Calculated properties

PBEsol on HSE06 geometries gives a B–S defect pair (B_Si–S_Si) in diamond cubic silicon (charge 0, spin 1/2, about C3v symmetry, nucleus: Si with 1 S at 2.33 Å and 3 Si at 2.34 to 2.37 Å, 4.37 Å from the atom with the most spin, mean of 3 alike) (remark: probably depends on the cell's size; the isotropic part lacks core polarization) an isotropic ²⁹Si hyperfine coupling a of -5.55 MHz and an axial ²⁹Si hyperfine coupling b (A∥ = a + 2b) of -4.50 MHz.